Calculated properties

amorphous gallium-zinc oxide (2:1 Ga:Zn), Ga atom (bonded to 4 O; 3.86 Å from the defect) at an O vacancy (charge 0; the missing O was bonded to 2 Ga and 1 Zn; nearest metals Ga at 1.5 Å, Ga at 1.5 Å, Zn at 2.3 Å, Ga at 2.9 Å and Ga at 3.3 Å) by LAK on r²SCAN geometries (remark: such values missed their lab check; a learned potential made the glass) -> quadrupole coupling C_Q of ⁷¹Ga 15.4 MHz
amorphous oxide with a metal composition of In:Ga:Zn = 1:4:1, Ga atom (bonded to 5 O; 3.66 Å from the defect) at an O vacancy (charge 0; the missing O was bonded to 3 Ga and 1 Zn; nearest metals Ga at 1.4 Å, Ga at 1.8 Å, Ga at 2.4 Å, Zn at 2.5 Å and Ga at 3.7 Å) by HSE06 on r²SCAN geometries (remark: such values missed their lab check; a learned potential made the glass) -> quadrupole coupling C_Q of ⁷¹Ga 16.4 MHz